First-principles data

Crystal	Symmetry	System	Theory	Remark	Result
amorphous InGaZnO4 of low density (4.75 g/cm³)	-	O atom (bonded to 3 In at 2.05 to 2.12 Å), defect-free, quenched sample 8	r2SCAN with semicore states	such values missed their lab check; a learned potential made the glass	nuclear quadrupole coupling constant C_Q of ¹⁷O 4.49 MHz
the gas-phase dissociative ionization e⁻ + Mo(CO)4(PH3) → Mo(CO)3(PH3) + CO⁺ + 2 e⁻	-	-	r2SCAN-D4//ωB97X-D3(BJ)	not checked against measurements	thermodynamic energy threshold E_thr at 0 K 15.62 eV
dissociative (e,2e) reaction of gas-phase VI leading to I⁺ and atomic V	-	-	B2GP-PLYP-D3(BJ)//ωB97X-D3(BJ)	not checked against measurements; includes a large, rough spin-orbit shift; a ground state's spin is unsure	thermodynamic energy threshold E_thr at 0 K 13.18 eV
perovskite SrTiO3 with 3 Sr replaced by Ba in a supercell of 4 formula units	-	lowest arrangement found, (001) film clamped to the lattice of SrRuO3, space group P4mm, pseudocubic axes a ≤ b	r2SCAN+rVV10	this method missed its lab check; for one orientation of the dopants; the cell is polar, so this may be a frozen ferroelectric's response; r2SCAN+rVV10 missed a lab check of how strain shifts anatase's soft mode; omits the quantum motion that keeps real SrTiO3 non-polar	ω_soft (E ∥ a) 99 cm^-1; polar soft-mode frequency ω_SM along b 99 cm^-1; soft-mode frequency (E ∥ c) 173 cm^-1; soft-mode share of the a-axis lattice permittivity 0.27; proportion of the ionic dielectric response along b arising from the soft phonon 0.27; soft-mode share of the c-axis lattice permittivity 0.32
diamond cubic elemental silicon	-	substitutional Mg impurity, charge +1, spin 3/2, about Td symmetry, nucleus: Mg with 4 Si at 2.59 to 2.62 Å, part of the defect and with the most spin	r2SCAN on HSE06 geometries	a mean over unlike nuclei or directions	²⁵Mg quadrupolar coupling constant C_Q 0.00 MHz; spin-up minus spin-down electron count in the atom's Voronoi cell 0.300 electrons
W(C6H6)2(g) + 2 SiHCl3(g) + 2 H2(g) → WSi2(s) + 2 C6H6(g) + 6 HCl(g)	-	-	rev-vdW-DF2	this method missed its lab check, putting depositions too far uphill	ΔE_rxn (electronic) 0.96 eV; reaction free energy at 200 °C with each gas at 1 bar -1.07 eV; reaction free energy at 300 °C with each gas at 1 bar -1.49 eV; reaction free energy at 400 °C with each gas at 1 bar -1.91 eV
bare Si(100)-p(2x2) slab with buckled dimers compared with an amorphous SiO2 slab terminated by 4.1 OH per nm²	-	initial uptake of SiCl4 with no inhibitor, under 10 Pa of precursor	transition-state theory on optB88-vdW//r2SCAN+rVV10 (no better than guessing on published processes)	r2SCAN+rVV10 missed its lab check on sticking probabilities; first steps on ideal surfaces, not a film's selectivity; one patch of a glass that a learned potential made; the reference surface relaxed to a lower form; the slab has a lower form; this approach missed its lab check on selectivity; uptake on bare Si may be too low	log10[r_uptake(bare Si)/r_uptake(SiO2)] at 400 °C 6.2; log10[r_uptake(bare Si)/r_uptake(SiO2)] at 500 °C 5.5; log10[r_uptake(bare Si)/r_uptake(SiO2)] at 600 °C 4.2
osmium	P63/mmc	O hopping between interstitial positions	RPBE on rescaled r2SCAN geometries	the same calculation in r2SCAN missed its lab check on diffusivities; reaching this path from the most stable site may cost more	E_m (3D diffusion, without ZPE) 2.09 eV; 3D diffusion barrier with r2SCAN zero-point correction 2.05 eV
α-AlF3(01-12) decorated with a single added AlF3 unit	-	reaction AlCl3* → AlCl3(g) at the added Al atom (originally bonded to 5 F), surface unit cell of 1.92 nm²	ωB97M-V//r2SCAN+rVV10	not checked against measurements; a state may be metastable	E_des of the etch product 2.79 eV
gaseous PFBr	-	name: bromofluorophosphorus	ωB97X-D3(BJ)	-	vibrational zero-point energy 0.096 eV
gas-phase dissociative electron attachment e⁻ + Et2S → CH3CH2S⁻ + C2H5	-	parent molecule: diethyl sulfide	ωB97M-V//ωB97X-D3(BJ)	not checked against measurements	thermodynamic energy threshold E_thr at 0 K 1.17 eV
germanium	Fd-3m	Ge primary knock-on atom (PKA), E_PKA = 51.4 eV, one run, T = 0 K, 144 atoms, CN = 4 (Ge), initial velocity along [-0.04 -0.73 1], 35° off the PKA→bonded neighbor vector, impact parameter b = 0.6 Å to Ge 4.0 Å ahead	r2SCAN molecular dynamics	-	potential energy increase ΔU with respect to the ideal lattice after 59.18 fs 16.09 eV; potential energy increase ΔU with respect to the ideal lattice after 88.95 fs 27.61 eV; potential energy increase ΔU with respect to the ideal lattice after 134.08 fs 32.92 eV; potential energy increase ΔU with respect to the ideal lattice after 201.88 fs 36.69 eV; potential energy increase ΔU with respect to the ideal lattice after 298.81 fs 30.92 eV; potential energy increase ΔU with respect to the ideal lattice after 446.33 fs 24.41 eV